Calculated properties

compound  space group  functional  remark  energy of mixing from Al2NP and Ga2NP in the R3m structure [meV/atom]
Ga5AlN3P3  Cm  r2SCAN  doubtful: it includes the strain energy of another functional's geometry  18.05